DFT results

With DFT-PBEsol, we obtain for tetragonal Ca2TeH2 [I4/mmm] an elastic stiffness c13 of 26.21 GPa, an elastic stiffness c33 of 61.42 GPa, an elastic stiffness c44 of 27.83 GPa, a Poisson's ratio (Voigt–Reuss–Hill average) of 0.235, a v_L (polycrystal) of 4.723 km/s and a transverse elastic wave velocity in the polycrystal of 2.781 km/s.

Calculations on hexagonal NbRuSi [P-6m2] with rev-vdW-DF2 yield an elastic stiffness c13 of 110.6 GPa, an elastic stiffness c33 of 371.9 GPa, an elastic stiffness c44 of 71.13 GPa, a Poisson's ratio (Voigt–Reuss–Hill average) of 0.331, a v_L (polycrystal) of 6.441 km/s and a transverse elastic wave velocity in the polycrystal of 3.236 km/s.